First-principles data

| Compound | Space group | Case | Theory | Ionization energy [eV] |
|---|---|---|---|---|
| Ag2ZnF5 | Cc | (001) surface, ending in F over Ag, from the bulk band edges | HSE | 8.2 |
| Bi2Pd(SeO3)4 | P21/c | (10-1) surface, ending in half a plane of Se2O4 over O, Bi, O, SeO, PdO2, SeO, O, Bi, O, Se2O4 and O, from the bulk band edges | r²SCAN | 6.1 |